Computed values

- Sr(NH₃)₂I₂ [C2/m, monoclinic]: r2SCAN+rVV10 electron effective mass m_e* at 25° to [10−1] 0.33 m0, electron effective mass m_e* at 17° to [101] 0.41 m0, conduction-band effective mass along b 0.45 m0
- LaAu₃Zn₂ [Cmcm, orthorhombic]: DFT (r2SCAN) hyperbolic bandwidth 0.00 eV, mean imaginary dielectric constant ε₂ due to interband transitions at wavelengths of 800 to 2500 nm 48